First-principles data

At the ωB97X-D3(BJ) level, the transition state of the gas-phase ligand metathesis of TiF₄ with Si₂H₆ yielding TiHF₃ and SiH₃SiH₂F (via the spin-singlet route) shows a length of the breaking Ti–F bond of 1.99 Å, a Mayer bond index of the breaking Ti···F bond of 0.41, a length of the breaking Si–H bond of 1.70 Å, a Mayer bond index of the breaking Si···H bond of 0.44, an incipient Ti–H bond distance of 1.78 Å and a forming-bond Ti-H Mayer BO of 0.52.